A vacancy of C next to a vacancy of C in 4H-SiC (P63mc) (on the quasi-cubic site of C and the quasi-cubic site of C, net spin 1 μB at charge +1 and 0 μB at charge 0) was studied in r²SCAN + one-dimensional multiphonon theory with HSE06 coupling (remark: other routes probably dominate; such values missed their lab check badly, and real capture can be far faster), where its direct non-radiative multiphonon capture cross-section for holes at room temperature, defect initially in charge state 0 equals 1.3e-18 cm².
The V_{Ga}-B_{Ga} associate in α-GaN (total magnetization (μB): 3 for q = 0, 2 for q = -1, metastable minimum for q = -1) was studied in r²SCAN + one-dimensional multiphonon theory with HSE06 coupling (remark: the spin is unsure; from an extrapolated curve; such values missed their lab check badly, and real capture can be far faster), where its direct NMP electron capture cross section, 300 K, charge state 0 equals 2.9e-24 cm².